Simulation summary

At the r2SCAN+U fit to orders level, monoclinic Na$_2$NiPdF$_6$ in Pc (transition: Néel) shows a Curie-Weiss temperature from energy mapping of -334 K.
According to r2SCAN+rVV10, trigonal Ag$_2$IBr in P3m1 has a density of 5.46 g/cc, a ΔE vs. competing phases of 53 meV per atom and a cohesive energy per atom of 2.62 eV per atom.
According to HSE, orthorhombic BaYCuTe$_3$ in Cmcm has a calculated smallest valence-to-conduction band separation at the same k-point of 1.51 eV.
According to r2SCAN+U, with Eu³⁺ and U = 5 eV, tetragonal EuPO$_4$ in I4$_1$/amd (U: 5, valence: 3) has a r2SCAN+U band gap including 4f electrons of 2.10 eV.